Computed values

When the reaction O-H* + SiMe2(nBu)(NMe2) → O-SiMe2(nBu)* + HNMe2 (SiMe2(nBu)(NMe2) = butyl(dimethylamino)dimethylsilane) on methylated amorphous SiO2 (a model of SiOCH), with 2.8 Si-CH3 and 1.4 OH per nm² (1.45 nm² cell) is calculated with r2SCAN+rVV10 (remark: one patch of a glass that a learned potential made; the slab may have a lower form), the Bader atomic charge of the O atom taking part in the reaction, at the transition state is -1.60 e, the Bader atomic charge of the H atom taking part in the reaction, at the transition state is 0.48 e, the Bader atomic charge of the Si atom taking part in the reaction, at the transition state is 2.96 e and the Bader atomic charge of the N atom taking part in the reaction, at the transition state is -1.33 e.
When the reaction SiMe3(NMe2) → SiMe3* + NMe2* (dissociative adsorption) on bare amorphous Al2O3 (1.11 nm² cell) is calculated with r2SCAN+rVV10 (remark: one patch of a glass that a learned potential made; charges from the smooth valence density), the effective Bader charge at the TS geometry of the O atom taking part in the reaction is -1.65 e, the effective Bader charge at the TS geometry of the Al atom taking part in the reaction is 2.46 e, the effective Bader charge at the TS geometry of the Si atom taking part in the reaction is 2.87 e and the effective Bader charge at the TS geometry of the N atom taking part in the reaction is -1.52 e.
We ran r2SCAN+rVV10 on the reaction C6H6N* + H* → aniline at a full inhibitor layer of aniline (bound by aniline + OH* → C6H6N* + H2O; 4.2 per nm²) on amorphous HfO2 with 6.7 OH per nm² (1.19 nm² cell) (remark: an unconfirmed saddle; one patch of a glass that a learned potential made) and found that its Bader atomic charge of the O atom taking part in the reaction, at the transition state is -1.33 e, its Bader atomic charge of the Hf atom taking part in the reaction, at the transition state is 2.69 e, its Bader atomic charge of the H atom taking part in the reaction, at the transition state is 0.60 e and its Bader atomic charge of the N atom taking part in the reaction, at the transition state is -1.33 e.
When the reaction O-H* + Ru(tmm)(CO)3 → O-Ru(CO)3(tmm·H)* (Ru(tmm)(CO)3 = tricarbonyl(trimethylenemethane)ruthenium) at a full inhibitor layer of 3-hexyne (bound by hexyne + H* → C6H11*; 2.7 per nm²) on amorphous TiO$_2$ surface with an OH density of 4.1 nm⁻² (slab cell with a surface area of 1.46 nm²) is calculated with r2SCAN+rVV10 (remark: one patch of a glass that a learned potential made), the Bader atomic charge of the O atom taking part in the reaction, at the transition state is -1.16 e, the Bader atomic charge of the H atom taking part in the reaction, at the transition state is 0.49 e, the Bader atomic charge of the Ru atom taking part in the reaction, at the transition state is 1.03 e and the Bader atomic charge of the C atom taking part in the reaction, at the transition state is -0.17 e.
We ran r2SCAN+rVV10 on the reaction MoO2Cl2 → MoO2Cl* + Cl* at a full inhibitor layer of aniline (bound by aniline + OH* → C6H6N* + H2O; 4.3 per nm²), less one molecule per cell, on amorphous InGaZnO4 with 6.9 OH per nm² (1.16 nm² cell) (remark: one patch of a glass that a learned potential made; the slab has a lower form) and found that its Bader atomic charge of the O atom taking part in the reaction, at the transition state is -1.24 e, its Bader atomic charge of the Zn atom taking part in the reaction, at the transition state is 1.27 e, its Bader atomic charge of the Mo atom taking part in the reaction, at the transition state is 2.54 e and its Bader atomic charge of the Cl atom taking part in the reaction, at the transition state is -0.57 e.
When the reaction O-H* + HfCl4 → O-HfCl3* + HCl at a full inhibitor layer of trimethoxy(propyl)silane (bound by Si(nPr)(OMe)3 + H* → SiC5H13O2* + CH4O; 1.6 per nm²) on amorphous Ta$_2$O$_5$ surface with an OH density of 4.7 nm⁻² (slab cell with a surface area of 1.27 nm²) is calculated with r2SCAN+rVV10 (remark: one patch of a glass that a learned potential made; the slab has a lower form), the Bader atomic charge of the O atom taking part in the reaction, at the transition state is -1.26 e, the Bader atomic charge of the H atom taking part in the reaction, at the transition state is 0.50 e, the Bader atomic charge of the Hf atom taking part in the reaction, at the transition state is 2.53 e and the Bader atomic charge of the Cl atom taking part in the reaction, at the transition state is -0.60 e.